Computed values

We ran r2SCAN+rVV10 on MoTi2Al [#225] and found that its mean atomic volume is 15.8 Å³/atom.